Computed values

We ran DD-PBE0 on interstitial hydrogen in amorphous tin zinc oxide (Sn:Zn = 1:2) (remark: a learned potential made the glass; not checked against measurements; in r2SCAN it would probably ionise first at some sites) and found that its σ(Ea,min) over sites for a single metal-to-metal H hop, q = -1 is 0.37 eV.
When interstitial hydrogen in amorphous indium niobium oxide (In:Nb = 5:1) is calculated with HSE06 (remark: a learned potential made the glass; not checked against measurements), the site-to-site spread (SD) of the lowest single-hop O–O proton transfer barrier, q = +1 is 0.27 eV.
We ran r2SCAN on chlorine substituting for oxygen in amorphous indium gallium oxide with In:Ga = 1:1 (remark: a learned potential made the glass; not checked against measurements; a lower hop is often missed; one hop doesn't show how mobile it is) and found that its σ over sites of the minimum single-hop migration barrier, Cl at q = +1 is 0.54 eV.
When interstitial chlorine in amorphous gallium zinc oxide (Ga:Zn = 1:2) is calculated with r2SCAN (remark: a learned potential made the glass; not checked against measurements; a lower hop is often missed; one hop doesn't show how mobile it is), the σ over sites of the minimum single-hop migration barrier, Cl at q = -1 is 0.36 eV.
We ran HSE06 (relaxed in HSE06) on an O vacancy holding two H in amorphous Ga-Zn oxide (Ga:Zn = 1:5) (remark: a learned potential made the glass; not checked against measurements) and found that its σ over sites of the lowest single-hop ΔE‡ for 2 M–H → M–H + OH at q = 0 is 0.49 eV and its scatter across sites (one standard deviation) of the lowest single-hop barrier to association of two cation-bound H atoms into H2 in charge state 0 is 0.33 eV.
When O interstitial in 2:3:1 (In:Ga:Zn) amorphous In-Ga-Zn oxide is calculated with DD-PBE0 (remark: a learned potential made the glass; not checked against measurements; it may sooner change its charge at some sites; a lower hop is often missed), the standard deviation over sites of the lowest single-hop barrier (charge -2, the spare oxide ion moves on) is 0.29 eV.
When H_int in a-InGaSnZnO, In:Ga:Sn:Zn = 2:1:1:2 is calculated with HSE06 (remark: a learned potential made the glass; not checked against measurements; in r2SCAN it would probably ionise first at some sites), the σ(Ea,min) over sites for a single metal-to-metal H hop, q = -1 is 0.27 eV.
When interstitial Cl in amorphous Ga-Zn oxide (Ga:Zn = 5:1) is calculated with r2SCAN (remark: a learned potential made the glass; not checked against measurements; a lower hop is often missed; one hop doesn't show how mobile it is), the σ over sites of the minimum single-hop migration barrier, Cl at q = -1 is 0.52 eV.
When interstitial H in a-InGaZnO4 at a reduced density of 5.24 g/cm³ is calculated with HISS (remark: a learned potential made the glass; not checked against measurements; in r2SCAN it would probably ionise first at some sites), the σ(Ea,min) over sites for a single metal-to-metal H hop, q = -1 is 0.29 eV.
We ran HSE06 on Cl interstitial in 1:1:4 (In:Ga:Zn) amorphous In-Ga-Zn oxide (remark: a learned potential made the glass; not checked against measurements; a lower hop is often missed; one hop doesn't show how mobile it is) and found that its σ over sites of the minimum single-hop migration barrier, Cl at q = -1 is 0.68 eV.
When interstitial hydrogen in amorphous indium titanium oxide (In:Ti = 5:1) is calculated with HSE06 (remark: a learned potential made the glass; not checked against measurements; only 6 of 18 sites gave a value), the σ over sites of the lowest single-hop barrier for metal-bonded H to hydroxyl, charge -1 is 0.39 eV.
We ran r2SCAN on H_O (one H on an O site) in amorphous In-Ga-Sn oxide with In:Ga:Sn = 4:1:1 (remark: a learned potential made the glass; not checked against measurements; in r2SCAN it would probably ionise first at some sites) and found that its σ over sites of the lowest single-hop barrier for metal-bonded H to hydroxyl, charge +1 is 0.26 eV and its σ(Ea,min) over sites for a single metal-to-metal H hop, q = +1 is 0.48 eV.
We ran r2SCAN on Cl on O's site in amorphous In-Ga-Zn oxide (In:Ga:Zn = 2:1:2) (remark: a learned potential made the glass; not checked against measurements; a lower hop is often missed; one hop doesn't show how mobile it is; the sites that gave a value needn't be typical) and found that its σ over sites of the minimum single-hop migration barrier, Cl at q = +1 is 0.49 eV.
When chlorine substituting for oxygen in amorphous indium zinc oxide with In:Zn = 1:5 is calculated with HISS (remark: a learned potential made the glass; not checked against measurements; a lower hop is often missed; one hop doesn't show how mobile it is; the sites that gave a value needn't be typical), the σ over sites of the minimum single-hop migration barrier, Cl at q = +1 is 0.72 eV.
We ran HISS on interstitial H in amorphous Ga-Sn-Zn oxide (Ga:Sn:Zn = 1:2:4) (remark: a learned potential made the glass; not checked against measurements) and found that its site-to-site spread (SD) of the lowest single-hop O–O proton transfer barrier, q = +1 is 0.28 eV and its σ(Ea,min) over sites for a single metal-to-metal H hop, q = -1 is 0.48 eV.
We ran HISS on interstitial hydrogen in amorphous indium scandium oxide (In:Sc = 5:1) (remark: a learned potential made the glass; not checked against measurements) and found that its site-to-site spread (SD) of the lowest single-hop O–O proton transfer barrier, q = +1 is 0.28 eV.
We ran DD-PBE0 on H interstitial in 1:1:1 (In:Ga:Mg) amorphous In-Ga-Mg oxide (remark: a learned potential made the glass; not checked against measurements) and found that its site-to-site spread (SD) of the lowest single-hop O–O proton transfer barrier, q = +1 is 0.30 eV.
When oxygen vacancy in amorphous In–La–O (In:La = 5:1) is calculated with DD-PBE0 (remark: a learned potential made the glass; not checked against measurements), the site-to-site spread (SD) of the lowest single-jump vacancy barrier, q = +2 is 0.24 eV.
We ran r2SCAN on F interstitial in 2:1:3 (In:Ga:Zn) amorphous In-Ga-Zn oxide (remark: a learned potential made the glass; not checked against measurements; a lower hop is often missed; one hop doesn't show how mobile it is) and found that its σ over sites of the minimum single-hop migration barrier, F at q = -1 is 0.28 eV.
When H interstitial in 5:1:3 (In:Ga:Zn) amorphous In-Ga-Zn oxide is calculated with DD-PBE0 (remark: a learned potential made the glass; not checked against measurements), the site-to-site spread (SD) of the lowest single-hop O–O proton transfer barrier, q = +1 is 0.23 eV.
We ran r2SCAN on chlorine substituting for oxygen in amorphous indium gallium oxide with In:Ga = 1:5 (remark: a learned potential made the glass; not checked against measurements; a lower hop is often missed; one hop doesn't show how mobile it is; the sites that gave a value needn't be typical) and found that its σ over sites of the minimum single-hop migration barrier, Cl at q = +1 is 0.63 eV.